First-principles data

Ta6C3N in R3, no. 146 / DFT (r2SCAN) / density of states within about 0.4 eV of the Fermi level: 0.371 states/eV per atom
Sc5Al3 in C2/m, no. 12, Ga incorporated on the Al sublattice (next to 12 Sc), 1 in 12 / DFT (r2SCAN) / substitution energy: -0.32 eV
4H-germanium, substitutional W impurity (site 2 of 2), 1 in 32 / DFT (r2SCAN) / net spin moment of the cell: 2 μB / largest spin moment on one atom: 1.297 μB
Ba2Se3 in I4_1md, no. 109, Cl incorporated on the Se sublattice (5-fold site), 1 in 18 / DFT (r2SCAN) / lattice constant a: 6.222 Å / lattice constant c: 16.76 Å / mean distance from the doped site to its nearest neighbour: 3.189 Å / change in volume per atom: -0.284 %
Mg2PtGaO6 in R3, no. 146, neutral O vacancy (site 2 of 2), 40-atom cell, from the pure elements / hybrid DFT (HSE06) (remark: doubtful: it includes the strain energy of another functional's geometry) / formation energy: 0.59 eV
Ca2BiAs in P4/mmm, no. 123 / PET-OMat-S (machine-learned potential) / volume: 27.7 Å³/atom
Pt6Ni5Zn in Immm, no. 71 / DFT (r2SCAN) / density of states within about 0.4 eV of the Fermi level: 0.900 states/eV per atom / spin polarisation near the Fermi level: -57.96 % / largest spin moment on one atom: 1.056 μB
Ba2Ag2CoO2Se2(100) surface in I4/mmm, no. 139, 4.0 Å film / DFT (LDA) (remark: doubtful: it includes the strain energy of another functional's geometry) / surface energy: 1.00 J/m2
MgScInS4 in Imma, no. 74, As incorporated on the S sublattice (next to 1 In, 2 Mg and 1 Sc), 1 in 16 / hybrid DFT (HSE06) (remark: doubtful: a hybrid seldom loses a moment, so this one has probably kept a false state from its start) / net spin moment of the cell: 0.000 μB / largest spin moment on one atom: 0.000 μB
Sc3Ru2Co in Cmmm, no. 65 / PBEsol+DMFT / largest lasting moment of a d shell in the paramagnet: 0.204 μB / largest instantaneous moment of a d shell: 1.414 μB / mass enhancement of the quasiparticles: 1.176
Y3Pd4Ga4 in C2/m, no. 12, Cd incorporated on the Ga sublattice, 1 in 12 / DFT (r2SCAN) / substitution energy: 0.84 eV
TaSn3SSe7 in Pm, no. 6 / r2SCAN+rVV10 (remark: doubtful: it includes the strain energy of another functional's geometry) / formation energy: -0.56 eV/atom